Relaxed structures from a DFT study of Zn on Ga's site at the threading screw (c-type) dislocation in GaN (P63mc)

They can include metastable forms and reference structures, such as a clean host or a free molecule. Learned potentials proposed many of the starting structures, and made any amorphous part.

The defect in the dipole's cell (Ga335N336Zn, charge -1), relaxed in r2SCAN:
672
Lattice="17.5781 -19.2567 2.5678 20.6375 19.2567 -2.5087 0 0 10.3674" pbc="T T T"
N 15.381 13.304 -1.393
N 16.966 10.537 -1.338
N 23.313 10.563 -1.303
N 24.898 13.327 -1.29
N 20.139 10.553 -1.242
N 18.549 13.313 -1.189
N 21.724 13.324 -1.16
N 23.295 16.092 -0.989
Ga 13.75 8.705 -0.917
Ga 26.523 8.724 -0.888
N 20.12 16.084 -0.947
Ga 15.346 11.461 -0.801
Ga 15.343 5.954 -0.657
Ga 24.922 5.985 -0.679
Ga 16.94 8.708 -0.683
Ga 23.329 8.727 -0.667
Ga 24.927 11.474 -0.731
Ga 20.135 8.719 -0.597
Ga 18.536 11.463 -0.618
Ga 21.731 11.471 -0.596
Ga 16.935 14.214 -0.574
Ga 18.54 5.966 -0.508
Ga 21.732 5.978 -0.512
Ga 20.127 14.215 -0.46
Ga 23.322 14.221 -0.508
Ga 16.951 3.215 -0.325
Ga 20.142 3.226 -0.277
Ga 23.325 3.243 -0.347
N 4.251 3.242 -0.249
Ga 18.516 16.96 -0.241
Ga 21.704 16.965 -0.224
Ga 12.197 0.462 0.022
Ga 15.383 0.468 -0.006
Ga 18.566 0.472 0.005
Ga 21.737 0.484 0.012
Ga 24.882 0.516 -0.015
N 32.814 3.216 0.022
N 7.496 3.232 0.06
N 9.264 0.389 0.236
Ga 2.632 2.289 0.234
Ga 23.386 -2.261 0.379
Ga 5.828 2.287 0.355
Ga 34.454 2.26 0.385
N 28.259 -3.162 0.477
Ga 13.825 -2.284 0.483
N 9.052 5.953 0.504
N 31.23 5.959 0.48
Ga 26.569 -2.234 0.606
Ga 31.247 2.203 0.623
N 29.577 3.202 0.635
N 10.619 8.708 0.696
N 29.657 8.726 0.737
Ga 24.984 -5.011 0.781
N 8.949 -3.148 0.779
N 10.738 3.216 0.81
N 7.431 -5.928 0.921
Ga 12.244 -5.026 0.91
Ga 10.634 -2.246 0.94
Ga 9.05 2.387 0.874
Ga 7.394 5.034 0.874
Ga 32.868 5.002 0.86
N 28.065 5.96 0.93
N 12.22 5.948 0.973
N 13.792 8.7 1.039
Ga 10.65 -7.776 1.143
Ga 26.571 -7.773 1.078
N 31.383 -3.16 1.144
N 26.486 8.728 1.068
Ga 28.157 -4.986 1.18
Ga 8.986 7.784 1.15
N 15.392 11.443 1.153
N 24.901 11.494 1.224
N 5.816 -3.166 1.318
N 26.489 3.174 1.329
Ga 29.713 4.999 1.31
N 15.37 5.923 1.3
N 24.9 5.956 1.276
N 16.963 8.689 1.272
N 23.313 8.721 1.287
N 18.555 11.464 1.335
Ga 29.741 -7.779 1.444
Ga 9.064 -4.988 1.365
N 13.798 3.139 1.44
Ga 10.582 5.027 1.392
N 18.549 5.935 1.447
N 21.727 5.949 1.442
N 20.138 8.707 1.356
N 21.727 11.48 1.357
N 16.981 14.223 1.379
N 23.312 14.252 1.447
Ga 7.479 -7.776 1.499
N 34.526 -3.17 1.515
Ga 29.742 -2.182 1.526
Ga 12.163 7.792 1.537
Ga 28.116 7.792 1.545
N 20.141 14.236 1.494
N 16.969 3.167 1.632
N 23.328 3.184 1.61
Ga 13.756 10.543 1.646
Ga 31.329 -5.022 1.68
N 7.164 -0.372 1.666
N 28.238 0.355 1.71
N 20.149 3.181 1.679
Ga 26.524 10.56 1.717
N 18.553 16.995 1.712
N 21.718 17.002 1.731
Ga 5.878 -5.034 1.786
N 4.167 -0.391 1.808
Ga 28.133 2.296 1.82
Ga 26.53 5.05 1.809
Ga 15.345 7.787 1.84
Ga 24.931 7.807 1.847
Ga 15.369 13.263 1.839
Ga 7.397 -2.254 1.892
N 1.028 -0.409 1.855
N 32.892 -0.374 1.875
N 36.075 -0.411 1.919
N 15.411 0.396 1.95
N 24.969 0.415 1.947
Ga 13.75 5.031 1.869
Ga 16.949 10.531 1.892
Ga 23.334 10.558 1.927
Ga 24.93 13.315 1.938
N 12.25 0.291 1.978
N 18.585 0.419 1.961
N 21.769 0.426 1.969
Ga 18.543 7.793 1.997
Ga 21.738 7.805 2
Ga 20.14 10.548 1.988
Ga 18.543 13.289 2.04
Ga 32.907 -2.287 2.146
N 29.522 -0.287 2.062
Ga 12.229 2.221 2.056
Ga 16.948 5.044 2.098
Ga 23.338 5.059 2.081
Ga 21.734 13.302 2.069
Ga 4.25 -2.28 2.19
N 2.621 2.353 2.19
Ga 20.144 5.053 2.162
Ga 23.323 16.057 2.238
N 15.4 -16.029 2.309
N 18.613 -16.022 2.253
N 17.015 -2.337 2.279
N 20.206 -2.326 2.261
N 23.41 -2.322 2.339
Ga 8.806 0.344 2.31
Ga 15.379 2.289 2.319
Ga 24.943 2.314 2.275
N 34.443 2.345 2.347
N 5.806 2.381 2.305
Ga 20.128 16.044 2.281
N 13.836 -2.361 2.435
Ga 18.562 2.301 2.397
Ga 21.751 2.31 2.393
N 17.002 -13.29 2.507
N 20.213 -13.284 2.513
N 18.612 -5.071 2.486
N 21.811 -5.062 2.533
N 18.608 -10.549 2.609
N 17.01 -7.814 2.633
N 20.212 -7.806 2.618
N 15.418 -5.081 2.586
N 26.646 -2.343 2.584
Ga 2.602 0.462 2.591
Ga 5.718 0.474 2.587
N 31.221 2.415 2.634
N 13.79 -13.293 2.663
N 23.426 -13.287 2.693
N 15.403 -10.554 2.688
N 21.816 -10.544 2.685
N 25.01 -5.049 2.737
Ga 17.004 -0.453 2.7
Ga 20.182 -0.444 2.702
Ga 23.372 -0.43 2.726
Ga 26.58 -0.426 2.736
Ga 34.484 0.443 2.687
Ga 31.362 0.533 2.682
Ga 37.655 0.453 2.667
Ga 17.013 -16.974 2.803
N 13.812 -7.819 2.798
N 23.414 -7.799 2.755
Ga 13.845 -0.459 2.754
N 8.964 2.271 2.83
N 7.423 5.062 2.828
N 32.846 5.068 2.818
N 12.199 -10.542 2.914
N 25.016 -10.548 2.917
N 12.232 -5.093 2.863
N 10.68 -2.422 2.9
N 26.603 -7.795 3.035
Ga 18.616 -3.201 2.978
Ga 21.805 -3.187 3.013
Ga 4.201 3.213 2.978
Ga 15.414 -14.233 3.13
Ga 18.606 -14.222 3.062
Ga 21.793 -14.219 3.149
N 10.61 -7.775 3.101
N 28.204 -5.061 3.138
Ga 15.443 -3.212 3.068
Ga 10.717 -0.536 3.109
N 9.032 7.77 3.108
Ga 17.015 -11.475 3.24
Ga 20.202 -11.465 3.242
Ga 17.028 -5.963 3.205
Ga 20.21 -5.95 3.183
Ga 25.006 -3.161 3.185
Ga 32.855 3.18 3.238
Ga 15.43 -8.725 3.345
Ga 18.614 -8.714 3.258
Ga 21.799 -8.705 3.324
Ga 23.394 -5.938 3.31
N 9.011 -4.994 3.326
Ga 7.377 3.181 3.273
N 29.632 5.019 3.275
Ga 13.826 -11.479 3.393
Ga 23.385 -11.464 3.403
N 29.786 -7.795 3.401
Ga 13.853 -5.979 3.386
Ga 12.302 -3.243 3.366
N 10.627 4.974 3.354
Ga 24.977 -8.706 3.537
N 7.435 -7.758 3.457
N 29.935 -2.48 3.475
N 12.204 7.756 3.495
N 28.069 7.789 3.502
Ga 12.238 -8.713 3.573
Ga 26.562 -5.944 3.603
N 31.418 -5.086 3.629
N 13.79 10.532 3.602
Ga 10.649 -11.481 3.684
Ga 10.655 -5.94 3.729
N 5.847 -4.982 3.745
Ga 28.199 -3.228 3.7
Ga 8.979 5.93 3.728
Ga 31.285 5.93 3.706
N 26.489 10.56 3.672
N 27.949 2.256 3.775
N 13.794 4.988 3.827
N 26.457 5.043 3.764
N 15.375 7.766 3.796
N 24.895 7.803 3.801
N 16.966 10.537 3.846
N 15.379 13.303 3.792
Ga 9.064 -8.704 3.903
Ga 28.151 -8.707 3.868
N 7.431 -2.173 3.851
Ga 29.645 3.182 3.876
Ga 10.573 8.706 3.923
N 20.14 10.552 3.941
N 23.314 10.562 3.881
N 24.898 13.326 3.894
Ga 29.751 -5.96 4.03
Ga 9.08 -3.169 3.983
N 12.241 2.178 4.001
Ga 10.565 3.141 4.002
N 23.302 5.04 4.034
N 18.551 7.781 3.95
N 21.724 7.796 3.954
Ga 29.703 8.709 3.964
N 18.551 13.309 3.995
N 21.725 13.323 4.024
Ga 7.479 -5.935 4.148
N 32.996 -2.275 4.091
N 4.258 -2.233 4.146
Ga 29.729 -0.699 4.141
N 16.964 5.014 4.053
N 20.136 5.029 4.115
N 24.866 2.283 4.226
Ga 12.153 5.936 4.2
Ga 28.112 5.957 4.156
N 20.122 16.082 4.237
N 23.297 16.092 4.195
N 15.38 2.248 4.273
N 21.721 2.277 4.347
Ga 13.749 8.705 4.267
Ga 26.524 8.72 4.296
Ga 31.394 -3.296 4.395
N 18.554 2.266 4.351
Ga 15.345 11.46 4.383
Ga 5.897 -3.178 4.542
N 2.65 0.503 4.543
N 5.852 0.536 4.519
Ga 15.342 5.954 4.527
Ga 24.923 5.984 4.504
Ga 16.94 8.707 4.501
Ga 23.33 8.726 4.517
Ga 24.927 11.472 4.453
N 31.313 0.389 4.633
N 34.511 0.489 4.631
N 37.681 0.493 4.62
Ga 26.506 3.251 4.558
Ga 20.135 8.718 4.587
Ga 18.537 11.461 4.566
Ga 21.732 11.47 4.587
Ga 16.936 14.209 4.611
Ga 34.525 -3.229 4.745
N 13.775 -0.509 4.71
N 16.973 -0.491 4.655
N 20.152 -0.482 4.655
N 23.303 -0.479 4.678
N 26.38 -0.487 4.69
Ga 13.741 3.202 4.662
Ga 18.539 5.966 4.676
Ga 21.732 5.978 4.671
Ga 20.128 14.213 4.724
Ga 23.323 14.22 4.676
N 17.007 -16.916 4.761
Ga 23.323 3.243 4.837
N 18.598 -3.227 4.934
Ga 7.507 -0.404 4.905
Ga 27.988 0.511 4.904
N 4.25 3.242 4.935
Ga 16.951 3.215 4.858
Ga 20.141 3.226 4.906
Ga 18.516 16.959 4.94
N 18.606 -14.174 5.017
N 15.392 -3.234 5.025
N 21.802 -3.222 4.97
Ga 4.259 -0.449 5.042
Ga 21.705 16.965 4.96
N 15.405 -14.182 5.086
N 21.803 -14.165 5.103
N 20.212 -5.963 5.137
N 25.013 -3.215 5.145
Ga 1.058 -0.46 5.084
Ga 32.906 -0.507 5.077
Ga 36.087 -0.471 5.148
N 10.465 -0.406 5.09
N 17.007 -11.444 5.194
N 20.21 -11.437 5.195
N 18.611 -8.704 5.212
N 17.005 -5.969 5.16
Ga 12.197 0.462 5.206
Ga 15.382 0.468 5.177
Ga 18.564 0.471 5.189
Ga 21.733 0.484 5.196
Ga 24.873 0.515 5.169
N 7.495 3.232 5.244
N 32.786 3.189 5.206
N 13.803 -11.449 5.348
N 15.405 -8.709 5.299
N 21.816 -8.702 5.278
N 13.796 -5.967 5.343
N 23.42 -5.961 5.266
N 12.167 -3.208 5.33
N 23.412 -11.446 5.358
N 9.264 0.389 5.42
Ga 2.632 2.289 5.417
Ga 15.409 -16.065 5.537
Ga 18.599 -16.051 5.481
N 12.199 -8.707 5.53
N 25.018 -8.714 5.495
Ga 17.006 -2.284 5.508
Ga 20.194 -2.278 5.489
Ga 5.828 2.288 5.539
N 10.607 -11.471 5.642
N 26.621 -5.955 5.562
Ga 23.382 -2.261 5.563
Ga 34.446 2.254 5.573
Ga 17.008 -13.306 5.736
Ga 20.193 -13.296 5.742
N 10.592 -5.939 5.689
Ga 18.611 -5.035 5.715
N 28.24 -3.174 5.654
Ga 13.824 -2.285 5.667
N 9.052 5.954 5.687
N 31.223 5.952 5.664
Ga 18.606 -10.546 5.839
N 28.199 -8.724 5.826
Ga 20.205 -7.787 5.848
Ga 15.425 -5.041 5.816
Ga 21.799 -5.026 5.762
Ga 26.564 -2.232 5.792
N 29.562 3.184 5.823
Ga 13.826 -13.313 5.888
Ga 23.377 -13.299 5.919
Ga 15.421 -10.554 5.918
Ga 21.793 -10.541 5.914
N 9.021 -8.705 5.86
Ga 17.018 -7.794 5.863
Ga 31.231 2.203 5.907
N 10.62 8.71 5.88
N 29.656 8.724 5.921
Ga 13.831 -7.797 6.028
Ga 23.392 -7.781 5.984
N 29.791 -5.949 5.988
Ga 24.982 -5.011 5.964
N 8.949 -3.149 5.962
N 10.738 3.217 5.993
Ga 32.86 4.993 6.046
Ga 12.235 -10.555 6.141
Ga 24.98 -10.548 6.145
N 7.432 -5.929 6.105
Ga 12.243 -5.027 6.094
Ga 10.634 -2.246 6.124
Ga 9.05 2.387 6.058
Ga 7.394 5.035 6.058
N 28.063 5.956 6.111
N 12.22 5.949 6.157
N 13.791 8.702 6.223
Ga 10.65 -7.777 6.327
Ga 26.57 -7.775 6.263
N 31.376 -3.161 6.325
Ga 8.987 7.785 6.334
N 26.486 8.727 6.251
N 15.39 11.447 6.337
Ga 28.152 -4.987 6.367
N 24.901 11.494 6.408
Ga 9.064 -4.989 6.548
N 5.816 -3.166 6.502
N 26.48 3.177 6.515
Ga 29.708 4.992 6.503
N 15.369 5.924 6.484
N 24.898 5.957 6.459
N 16.962 8.691 6.455
N 20.137 8.708 6.54
N 23.313 8.722 6.471
N 18.554 11.466 6.519
N 21.726 11.48 6.541
Ga 29.74 -7.779 6.628
N 13.798 3.14 6.624
Ga 10.582 5.028 6.576
N 18.548 5.936 6.631
N 21.726 5.95 6.626
N 16.978 14.228 6.565
N 23.312 14.251 6.63
Ga 7.479 -7.777 6.683
N 34.53 -3.183 6.701
Ga 29.732 -2.172 6.705
Ga 12.163 7.793 6.721
Ga 28.115 7.789 6.729
N 20.141 14.237 6.678
N 7.165 -0.373 6.85
N 16.968 3.168 6.816
N 23.323 3.186 6.794
Ga 13.755 10.545 6.829
Ga 31.326 -5.019 6.864
N 28.183 0.345 6.879
N 20.147 3.181 6.862
Ga 26.524 10.559 6.9
N 18.553 16.995 6.894
N 21.717 17.002 6.914
Ga 5.878 -5.034 6.97
N 1.033 -0.409 7.039
N 4.169 -0.391 6.992
N 32.952 -0.409 7.012
Ga 28.112 2.281 7.019
Ga 26.527 5.051 6.996
Ga 15.345 7.788 7.024
Ga 24.93 7.808 7.031
Ga 15.366 13.269 7.022
Ga 7.398 -2.255 7.075
N 36.091 -0.411 7.104
N 15.411 0.396 7.133
N 18.583 0.419 7.145
N 24.958 0.416 7.132
Ga 13.75 5.031 7.053
Ga 16.948 10.533 7.076
Ga 23.334 10.559 7.111
Ga 24.93 13.315 7.121
N 29.47 -0.28 7.187
N 12.25 0.291 7.162
N 21.764 0.427 7.153
Ga 12.229 2.221 7.24
Ga 18.542 7.794 7.181
Ga 21.737 7.806 7.184
Ga 20.139 10.549 7.172
Ga 18.541 13.292 7.224
Ga 32.91 -2.284 7.329
Ga 16.947 5.044 7.282
Ga 20.143 5.053 7.346
Ga 23.336 5.06 7.265
Ga 21.733 13.303 7.253
N 18.611 -16.022 7.437
Ga 4.25 -2.28 7.373
N 20.205 -2.326 7.445
N 2.622 2.353 7.374
Ga 23.323 16.057 7.422
N 15.394 -16.031 7.494
N 17.014 -2.337 7.463
N 23.409 -2.322 7.523
Ga 8.807 0.344 7.494
Ga 15.379 2.29 7.502
Ga 24.935 2.315 7.459
N 34.44 2.344 7.533
N 5.807 2.381 7.488
Ga 20.127 16.044 7.464
N 13.836 -2.362 7.619
Ga 18.561 2.302 7.581
Ga 21.749 2.31 7.577
N 17 -13.291 7.69
N 20.212 -13.284 7.696
N 18.612 -5.072 7.67
N 21.811 -5.062 7.717
N 13.783 -13.302 7.845
N 18.607 -10.55 7.793
N 17.009 -7.815 7.816
N 20.212 -7.807 7.802
N 15.417 -5.082 7.77
N 26.643 -2.337 7.772
Ga 2.604 0.462 7.775
Ga 5.719 0.474 7.77
N 23.426 -13.286 7.877
N 15.4 -10.558 7.872
N 21.816 -10.544 7.869
N 23.414 -7.798 7.939
N 25.01 -5.048 7.92
Ga 13.844 -0.46 7.938
Ga 17.003 -0.453 7.884
Ga 20.18 -0.444 7.886
Ga 23.367 -0.43 7.909
Ga 26.571 -0.422 7.925
Ga 34.482 0.431 7.862
Ga 37.661 0.453 7.851
Zn 31.462 0.571 7.854
N 31.198 2.509 7.871
Ga 17.011 -16.975 7.988
N 13.811 -7.82 7.982
N 12.232 -5.093 8.046
N 8.965 2.271 8.014
N 7.423 5.062 8.011
N 32.856 5.092 7.999
N 12.197 -10.546 8.098
N 25.017 -10.546 8.101
N 10.68 -2.422 8.084
Ga 18.605 -14.223 8.246
N 26.605 -7.789 8.22
Ga 18.616 -3.201 8.162
Ga 21.804 -3.188 8.197
Ga 4.202 3.213 8.161
Ga 15.412 -14.234 8.314
Ga 21.793 -14.218 8.332
N 10.609 -7.776 8.285
N 28.208 -5.044 8.327
Ga 15.443 -3.212 8.252
Ga 10.717 -0.536 8.293
N 9.033 7.771 8.292
Ga 17.014 -11.476 8.424
Ga 20.202 -11.465 8.425
Ga 18.614 -8.714 8.442
Ga 17.027 -5.964 8.389
Ga 20.21 -5.951 8.366
Ga 25.007 -3.161 8.368
Ga 32.859 3.203 8.428
Ga 15.428 -8.727 8.528
Ga 21.799 -8.704 8.507
Ga 23.395 -5.938 8.493
N 9.011 -4.994 8.51
Ga 12.302 -3.244 8.55
Ga 7.377 3.181 8.456
N 10.627 4.974 8.538
N 29.624 5.044 8.461
Ga 13.823 -11.484 8.576
Ga 23.386 -11.463 8.587
N 7.435 -7.758 8.641
N 29.786 -7.791 8.585
Ga 13.852 -5.98 8.569
Ga 24.979 -8.703 8.721
N 29.946 -2.441 8.657
N 12.204 7.756 8.679
N 28.065 7.796 8.686
Ga 12.237 -8.715 8.757
Ga 26.566 -5.936 8.786
N 31.417 -5.073 8.815
N 13.791 10.532 8.786
Ga 10.647 -11.485 8.869
Ga 10.655 -5.94 8.912
N 5.847 -4.983 8.928
Ga 28.216 -3.201 8.884
N 26.456 5.046 8.95
Ga 8.979 5.93 8.911
Ga 31.286 5.936 8.886
N 26.488 10.563 8.856
N 7.431 -2.173 9.034
N 27.955 2.261 8.967
Ga 29.655 3.195 9.041
N 13.795 4.988 9.011
N 15.376 7.767 8.979
N 24.894 7.804 8.985
Ga 9.063 -8.705 9.087
Ga 28.152 -8.704 9.052
N 18.551 7.782 9.134
N 21.723 7.796 9.137
Ga 10.573 8.707 9.107
Ga 29.702 8.712 9.147
Ga 29.752 -5.953 9.213
Ga 9.08 -3.169 9.167
Ga 29.776 -0.608 9.212
N 12.241 2.178 9.185
Ga 10.565 3.141 9.186
N 16.964 5.014 9.236
N 23.301 5.041 9.218
Ga 7.479 -5.936 9.332
N 32.991 -2.254 9.284
N 4.258 -2.233 9.329
N 20.136 5.029 9.299
Ga 28.109 5.965 9.341
N 24.868 2.283 9.41
Ga 12.153 5.937 9.384
N 15.38 2.248 9.456
N 18.555 2.266 9.535
N 21.723 2.277 9.531
Ga 31.389 -3.277 9.575
Ga 5.897 -3.178 9.726
N 2.649 0.502 9.728
N 5.852 0.536 9.703
Ga 26.511 3.251 9.739
N 16.974 -0.49 9.839
N 20.154 -0.482 9.84
N 34.504 0.486 9.822
N 37.68 0.493 9.806
Ga 13.742 3.202 9.846
N 17.008 -16.915 9.945
Ga 34.519 -3.218 9.925
N 13.775 -0.509 9.894
N 23.31 -0.478 9.862
N 26.399 -0.482 9.89
N 31.306 0.455 9.9
N 18.599 -3.226 10.117
Ga 7.507 -0.405 10.088
Ga 28.024 0.492 10.092
N 18.607 -14.174 10.2
N 15.392 -3.233 10.208
N 21.804 -3.221 10.154
Ga 4.259 -0.45 10.225
N 15.407 -14.18 10.27
N 21.804 -14.165 10.286
N 17.006 -5.968 10.343
N 20.213 -5.963 10.321
N 25.017 -3.216 10.329
Ga 1.057 -0.46 10.267
Ga 32.881 -0.478 10.26
Ga 36.084 -0.471 10.328
N 10.465 -0.406 10.273
N 17.008 -11.443 10.378
N 20.211 -11.437 10.379
N 18.611 -8.703 10.396
N 13.808 -11.44 10.531
N 23.413 -11.446 10.542
N 15.406 -8.705 10.482
N 21.817 -8.702 10.462
N 13.797 -5.965 10.526
N 23.421 -5.96 10.45
N 12.168 -3.208 10.513
Ga 15.407 -16.065 10.718
Ga 18.599 -16.05 10.665
N 12.2 -8.705 10.714
N 25.019 -8.713 10.678
N 26.624 -5.951 10.746
Ga 17.007 -2.284 10.692
Ga 20.196 -2.278 10.672
N 10.607 -11.464 10.826
Ga 17.01 -13.306 10.919
Ga 20.194 -13.295 10.925
N 10.592 -5.938 10.872
Ga 18.612 -5.035 10.899
Ga 21.8 -5.026 10.946
Ga 18.607 -10.545 11.022
N 9.021 -8.702 11.044
N 28.2 -8.723 11.009
Ga 17.019 -7.793 11.046
Ga 20.206 -7.786 11.031
Ga 15.426 -5.04 11
Ga 13.832 -13.302 11.072
Ga 23.377 -13.299 11.102
Ga 15.424 -10.549 11.101
Ga 21.794 -10.54 11.098
Ga 13.832 -7.796 11.211
Ga 23.393 -7.781 11.167
N 29.795 -5.949 11.17
Ga 12.237 -10.552 11.324
Ga 24.98 -10.547 11.328
